- initially bare Mo(110), then modified (added Cl: 4.8 per nm²), recoil ejection of Cl from the surface, kick along the outward normal to the Cl atom, which has 3 Cl-Mo bonds to the surface and lies 0.01 Å below the highest atom, 0.84 nm² cell at 0 K, one trajectory after a recoil of 4.749 eV: r2SCAN molecular dynamics force on chlorine directed back towards the surface at 10.28 fs 1.93 eV/Å, force on chlorine directed back towards the surface at 22.4 fs 1.92 eV/Å, force on chlorine directed back towards the surface at 36.72 fs 1.51 eV/Å, force on chlorine directed back towards the surface at 50.86 fs 1.09 eV/Å, force on chlorine directed back towards the surface at 71.02 fs 0.64 eV/Å, force on chlorine directed back towards the surface at 94.45 fs 0.36 eV/Å
- a-SiO2 with free OH (reconstructed) + 0.7 HCl nm⁻², recoil ejection of Cl from the surface, outward normal impulse on the chlorine atom, bound to 1 surface silicon atom and recessed 0.33 Å from the highest atom, recoil energy 6.906 eV, one trajectory in a 1.45 nm² cell at 0 K: r2SCAN molecular dynamics (remark: a learned potential made the glass) force on chlorine directed back towards the surface at 8.74 fs 2.58 eV/Å, force on chlorine directed back towards the surface at 17.74 fs 2.97 eV/Å, force on chlorine directed back towards the surface at 29.74 fs 2.69 eV/Å, force on chlorine directed back towards the surface at 41.74 fs 2.24 eV/Å, force on chlorine directed back towards the surface at 59.74 fs 1.03 eV/Å, force on chlorine directed back towards the surface at 80.74 fs 0.54 eV/Å